Simulation summary

## indium, (001) film, ~7 Å thick, outermost In replaced by Ag
PBEsol results
calculated energy gap: 0.00 eV

## SnGeSi2O8 in Pm
PBE+D3(BJ) results
calculated energy gap: 2.11 eV

## tetragonal KNaMg2F6 in P4/mmm, No. 123, substitutional oxygen impurity at the fluorine site (2-fold site), 16.7% O doping
PBEsol results
net spin magnetization integrated over the cell: 1 μ_B
maximum site-projected spin moment: 0.795 μ_B

## orthorhombic CoPtNiAl3 in Amm2, No. 38, (0 1 0) slab, 6.2 Å thick film
PBEsol results
net magnetic moment μ: 0.00 Bohr magnetons per atom

## Ti2CoAuGe2 in Pmn21
PBEsol results
atomic volume: 14.7 Å^3/atom

## trigonal TiSiC2 in P3m1, No. 156, (11-20) slab, 4.8 Å thick film
r2SCAN results
ionization energy: 4.24 eV

## rhombohedral ScInN2 in R-3m, No. 166
PBE results
calculated largest energy gap near the Fermi level: 1.046 eV
calculated highest occupied to lowest unoccupied eigenvalue gap: 1.046 eV

## rhombohedral GaAl3N4 in R-3m, No. 166, neutral missing gallium atom, 32 atoms per supercell, pure elements as reference
MACE-MPA-0 (machine-learned potential) results
defect formation enthalpy ΔH_f: 3.35 eV

## monoclinic Ga2PAs in Cm, No. 8
PBEsol results
ΔE_f: -0.34 eV/atom

## trigonal GaAl5P6 in P3m1, No. 156, neutral aluminum-on-phosphorus antisite (site 5 of 6), supercell of 36 atoms
PBEsol results
calculated largest energy gap near the Fermi level: 0.565 eV
calculated highest occupied to lowest unoccupied eigenvalue gap: 0.000 eV

## rhombohedral Ga2Al3As5 in R3m, No. 160
PET-MAD-S 1.6 (machine-learned potential) results
ΔE_f: -0.55 eV/atom

## TiNi3Al2 in P-3m1, (11-20) surface, 8.2 Å film
PBE results
remark: doubtful: it includes the strain energy of another functional's geometry
surface energy σ: 1.67 J/m2

## tetragonal Ga4SbAs2P in P-42m, No. 111
PET-OMat-S (machine-learned potential) results
compression modulus: 57 GPa

## B6C3Se2S, sheet
PBEsol results
conduction-band effective mass: 0.47 m_e

## trigonal In2YAlN4 in P3m1, No. 156, neutral missing indium atom (site 2 of 2), +1.5% biaxial strain in the (0001) plane of the ordered structure, 32-atom supercell
LDA results
net spin magnetization integrated over the cell: 3 μ_B
maximum site-projected spin moment: 0.738 μ_B

## orthorhombic tin(II) sulfide in Pnma, No. 62, (1 1 0) slab, 7.6 Å thick film
HSEsol results
ionization energy: 5.60 eV
lab value: SnS (Pnma): ionisation energy 4.71 eV (single crystal, 300 K, XPS)

## monoclinic W2Se3S in Cm, No. 8
PBE+D3(BJ) results
atomic volume: 19.3 Å^3/atom

## tetragonal HfZrTi2N4 in I4/mmm, No. 139, (1 0 0) slab, 11.0 Å thick film
PBE results
work function: 2.25 eV

## h-BN-type magnesia, (11-20) slab, 3.5 Å thick film
rigid-ion Morse (force field) results
surface energy σ: 1.14 J/m2
lab value: MgO (Fm-3m): mean surface energy 1 J/m² (298 K, in vacuum or inert gas)

## rhombohedral InGaPAs in R3m, No. 160
LDA results
calculated highest occupied to lowest unoccupied eigenvalue gap: 0.021 eV

## rutile CrO2 in P42/mnm, neutral O interstitial, 24-atom cell
PBEsol results
maximum change in position of a host atom: 0.522 Å

## rhombohedral ReAg2Cl6 in R-3, No. 148, neutral silver-on-rhenium antisite, supercell of 36 atoms
HSE06 results
remark: not the ground state
net spin magnetization integrated over the cell: 5.999 μ_B
maximum site-projected spin moment: 2.206 μ_B

## orthorhombic Nb2AsP in Imm2, No. 44, (0 1 0) slab, 6.8 Å thick film
PBEsol results
work function: 4.66 eV

## TaMoSe4, sheet
PET-OMAD-S (machine-learned potential) results
ΔE_f: -0.77 eV/atom

## willemite-II Si3N4 in I-43d, Ga substituting for Si, 1 in 12
PBE0 results
remark: doubtful
net spin magnetization integrated over the cell: 0.242 μ_B
maximum site-projected spin moment: 0.019 μ_B

## tetragonal Sc2Ni2Sn in P4/mbm, No. 127, (1 0 0) slab, 3.6 Å thick film
r2SCAN results
calculated energy gap: 0.00 eV

## alpha-quartz GeO2 in P3121, (0001) surface, 7.7 Å film
PBE0@PBE results
ionization energy: 10.03 eV

## orthorhombic BaSrZrTiO6 in Pmmm, No. 47
SevenNet-0 (machine-learned potential) results
remark: doubtful: the cell and its end members may not have kept one structure
mixing enthalpy with respect to P4/mmm Ba2ZrTiO6 and P4/mmm Sr2ZrTiO6: 2.283 meV atom⁻¹

## orthorhombic HPbOBr in Pnma, No. 62
LDA results
calculated energy gap: 2.97 eV

## zinc-blende AlAs in F-43m
LAK results
calculated largest energy gap near the Fermi level: 2.195 eV
calculated highest occupied to lowest unoccupied eigenvalue gap: 2.195 eV
lab value: band gap 2.2 eV (298 K)

## monoclinic In3GaSe4 in Cm, No. 8, sheet, 1-layer
PBEsol+D3 results
remark: doubtful
ionization energy: 6.04 eV

## cubic MoRu3 in Fm-3m, No. 225
RPBE results
atomic volume: 14.9 Å^3/atom